compound & space group & case & functional & remark & result \\
\hline
Fe4 Ni1 Pt3(110) surface & P4/mmm, tetragonal & d$_{slab}$ = 7.5 Å & EAM (force field) & - & surface energy 2.47 J/m² \\
As1 B1 Ba2 Pd6 & C2/m, monoclinic & neutral interstitial hydrogen atom, cell size N$_{atoms}$ = 30 & HSE06 & - & density of states within about 0.4 eV of the Fermi level 0.360 states/eV per atom \\
Ag5 Au4(100) surface & I4/mmm, tetragonal & d$_{slab}$ = 8.6 Å & GGA-PBEsol & - & surface energy 1.23 J/m² \\
Ge1 Te6 Ti1 & C2/m, monoclinic & ultrathin sheet, 1L nanosheet & HSEsol+SOC & - & calculated band gap 0.68 eV \\
Ca2 Cu3 In1 Sn4 & P$\bar{4}$m2, tetragonal & - & GGA-PBEsol & - & volume 21.9 Å³ per atom \\
HfZr2Ta3N6 & P3m1 & - & r²SCAN+SOC & - & density of states within about 0.4 eV of the Fermi level 0.292 states/eV per atom \\
TiTa3V8 & P3m1 & neutral V vacancy (site 1 of 4), 36-atom cell & r²SCAN & - & density of states within about 0.4 eV of the Fermi level 1.228 states/eV per atom \\
B1 V1(110) surface & I4$_1$/amd, tetragonal & d$_{slab}$ = 4.2 Å & GGA-PBEsol & - & density of states within about 0.2 eV of the Fermi level 0.674 states/eV per atom \\
Pd8 Pt1 & I4/mmm, tetragonal & - & PET-OMAD-S (machine-learned potential) & without LO-TO splitting & top optical phonon 201 cm⁻¹ \\
Sc2Ni2Si & Immm & - & PET-OMat-S (machine-learned potential) & without LO-TO splitting & top optical phonon 379 cm⁻¹ \\
Al4 Pt1 Ru1(11$\bar{2}$0) surface & R$\bar{3}$m, rhombohedral & d$_{slab}$ = 8.3 Å & AM05 & - & work function 4.25 eV \\
Cl4 Mo1 O1 Tl1 & C2, monoclinic & ultrathin sheet, 1L nanosheet & r²SCAN+rVV10 & - & cleavage energy 0.24 J/m² \\
S3 Sb2 & P2$_1$/c, monoclinic & ultrathin sheet, 1L nanosheet & HSE06+D3 & - & mean distance to the nearest neighbour 2.441 Å; height between the outermost atoms 2.612 Å; lattice constant a 4.647 Å; lattice constant b 11.87 Å \\
Ca1 Rh1 Sb2(11$\bar{2}$0) surface & R3m, rhombohedral & d$_{slab}$ = 8.5 Å & GGA-PBEsol & - & density of states within about 0.2 eV of the Fermi level 0.337 states/eV per atom \\
FeMoO4 & F-43m & neutral Mo-on-Fe antisite, 24-atom cell, from the pure elements & mBEEF & doubtful: it includes the strain energy of another functional's geometry & defect formation energy 1.45 eV \\
ScZrTaO6 & P42nm & - & GGA-PBEsol & - & mean electron mass 1.37 electron masses \\
K1 O3 Ru1 & R$\bar{3}$m, rhombohedral & substitutional iron on the ruthenium site, substituted fraction x = 1/8 & r²SCAN & - & lattice constant a 5.319 Å; lattice constant c 17.17 Å; mean distance from the doped site to its 6 nearest neighbours 1.880 Å; change in volume per atom -1.131 % \\
Al1 As1 C2 Nb4 & P$\bar{6}$m2, hexagonal & neutral antisite aluminum on the arsenic sublattice, cell size N$_{atoms}$ = 32 & HISS & - & density of states within about 0.4 eV of the Fermi level 0.267 states/eV per atom \\
V3Te2 & I4/mmm & Se substituting for Te, 1 in 10 & HSE06+D3(BJ) & - & density of states within about 0.4 eV of the Fermi level 0.534 states/eV per atom \\
Cl1 N5 S5 & C2/c, monoclinic & substitutional carbon on the nitrogen site (site 1 of 3), substituted fraction x = 1/20 & HSE06+D3(BJ) & doubtful: it includes the strain energy of another functional's geometry & substitution energy 2.53 eV \\
Ag4 Pd1 Zn5(101) surface & P4/mmm, tetragonal & d$_{slab}$ = 12.1 Å & r²SCAN+SOC & - & surface energy 1.23 J/m² \\
Ni1 Pt5(010) surface & Cmmm, orthorhombic & d$_{slab}$ = 17.4 Å & GGA-PBEsol & - & work function 5.71 eV \\
Ba1 F6 Os1 & R$\bar{3}$m, rhombohedral & substitutional yttrium on the barium site, substituted fraction x = 1/4 & AK13 & - & net spin moment of the cell 7 μB; largest spin moment on one atom 1.683 μB \\
Ag2 Cd1 S4 Si1 & I$\bar{4}$2m, tetragonal & - & r²SCAN+SOC & - & hole mass (harmonic mean over directions) 0.979 m_e \\